DFT results

compound  space group  theory  theoretical E_g sampled on the k-grid (possibly larger than the full-zone gap, set to 0 when less than 0.1 eV) [eV]
Na₂FeSe₂O₈  C2/c  PBE+U  2.21
SrNi₂O₄  Pnma  PBE+U  0.00
Co₇ZnO₈  Cm  PBE+U  0.99
Y₄Hf₃MnO₁₄  R3̄m  DFT-r2SCAN  2.46
Eu₂Re₃Ru  P6₃/mmc  PBE+U  0.00
Na₄InFe₃O₈  C2/m  DFT-r2SCAN  1.27
Mn₂Co₃NiO₆  C2/m  PBE+U  0.00
SrFe9Si5  P63/mmc  DFT-PBE  0.00